Q: What does r2SCAN+rVV10//rev-vdW-DF2 give for the reaction Ti(CH3CH(CH3)O)* → Ti(CH3C(CH3)O)* + H* on Al-terminated γ-TiAl(110) (remark: this method puts whole depositions too far uphill; the energy of spin polarization is rev-vdW-DF2's; the slab's lower magnetic state isn't used)?
A: The reaction energy (each species adsorbed separately) is -0.04 eV.

Q: What does r2SCAN+rVV10 give for HfCl4 adsorbed on a full inhibitor layer of trichloro(propyl)silane (bound by Si(nPr)Cl3 → SiC3H7* + 3 Cl*; 1.3 per nm²) on clean W(110) surface (cell footprint 1.48 nm²)?
A: The shortest distance from the molecule's Hf to the surface's W is 3.39 Å, the shortest distance from the molecule's Hf to an inhibitor's Cl is 2.81 Å, the shortest distance from the molecule's Cl to the surface's W is 2.51 Å, the height of the precursor's Hf above the undisturbed layer's top heavy atom is -1.1 Å and the net Bader charge of the adsorbed molecule is -0.23 e.

Q: What does r2SCAN + spin-orbit coupling give for CaGaN (space group P4/nmm) (at the r2SCAN equilibrium geometry)?
A: The ballistic conductance per area (across the (001) plane) is 0.132 ×10¹⁵ S/m², the ballistic conductance per area (across the (100) plane) is 0.349 ×10¹⁵ S/m², the ballistic conductance per area (across the (110) plane) is 0.363 ×10¹⁵ S/m², the ballistic conductance per area (across the (101) plane) is 0.318 ×10¹⁵ S/m² and the ballistic conductance per area (across the (111) plane) is 0.347 ×10¹⁵ S/m².

Q: What does LAK on r2SCAN geometries give for an O atom (bonded to 4 Zn; 3.50 Å from the defect) at an O vacancy (charge 0; the missing O was bonded to 1 In and 3 Zn; nearest metals Zn at 1.6 Å, Zn at 1.8 Å, In at 1.9 Å, Zn at 3.1 Å and Zn at 3.2 Å) in a-In-Zn-O (cation ratio In:Zn = 1:3) (remark: such values missed their lab check; a learned potential made the glass; it may ionize in a larger cell; the sign means little, as η is near 1)?
A: The quadrupole coupling C_Q of ¹⁷O is 1.77 MHz.